First-principles data

## AlGa₂Ni₃(202̄1) surface (space group P6̄m2, #187), NSP calculation
DFT-r2SCAN results
surface energy: 1.82 J/m²

## KB₄CN₃(001) surface (space group Cmcm, #63)
DFT-r2SCAN results
surface energy: 0.39 J/m²

## NiMgLi₈(110) surface (space group P4/nmm, #129)
DFT-r2SCAN results
surface energy: 0.58 J/m²

## CoTe₃(100) surface (space group P2/m, #10), NSP calculation
r²SCAN+rVV10 results
surface energy: 0.36 J/m²

## Pd16B3 (space group C2/c), (20-1) surface
DFT-r2SCAN results
surface energy: 1.71 J/m²

## AlRh₃Fe₂(112̄0) surface (space group P3̄m1, #164)
DFT-r2SCAN results
surface energy: 2.08 J/m²

## TiGeF6 (space group P1), (110) surface
DFT-r2SCAN results
surface energy: 0.24 J/m²

## CaCdBeSO₄F₄(010) surface (space group Amm2, #38)
DFT-r2SCAN results
surface energy: 0.33 J/m²

## AlPd₂Ge(102̄) surface (space group P2₁, #4)
DFT-r2SCAN results
surface energy: 0.98 J/m²

## AlFeNa₂O₄(010) surface (space group Pc, #7)
r²SCAN+U results
surface energy: 1.21 J/m²

## IrAlLa₂O₆(111) surface (space group P2₁/c, #14)
DFT-r2SCAN results
remark: may be polar
surface energy: 1.71 J/m²

## silicon dioxide(110) surface (space group Ibam, #72)
DFT-r2SCAN results
surface energy: 1.61 J/m²
experiment: SiO2 (phase not stated): mean surface energy = 0.287 J/m² (surface free energy in vacuo)

## Os₂Re₃Ta₄Lu(022̄1) surface (space group R3̄m, #166)
DFT-r2SCAN results
surface energy: 3.32 J/m²

## Al₃CuPN₅(100) surface (space group P2₁, #4)
DFT-r2SCAN results
surface energy: 1.91 J/m²

## PtPb (space group P63/mmc), (11-20) surface
DFT-r2SCAN results
surface energy: 0.81 J/m²

## chalcopyrite copper indium telluride(111) surface
r²SCAN+rVV10 results
remark: may be polar
surface energy: 0.56 J/m²

## Sn₄Au₄Hf₃(010) surface (space group Pmn2₁, #31)
DFT-r2SCAN results
surface energy: 1.15 J/m²

## Al₄Cu₉Sr(114) surface (space group I4/mcm, #140)
DFT-r2SCAN results
surface energy: 1.49 J/m²

## CuZn2ScO4 (space group P-3m1), (10-10) surface
DFT-r2SCAN results
surface energy: 1.11 J/m²

## molybdenum monoboride(102) surface (space group Pnma, #62)
DFT-r2SCAN results
surface energy: 2.74 J/m²

## Nb4C3Bi2 (space group P-3m1), (0001) surface
r²SCAN+rVV10 results
surface energy: 0.22 J/m²

## PtNiV(113) surface (space group Ama2, #40)
DFT-r2SCAN results
surface energy: 2.42 J/m²

## Zn₂Ge₃O₈(112) surface (space group Cc, #9)
DFT-r2SCAN results
surface energy: 1.21 J/m²

## Be₂CuPt(001) surface (space group P4/mmm, #123)
DFT-r2SCAN results
surface energy: 1.81 J/m²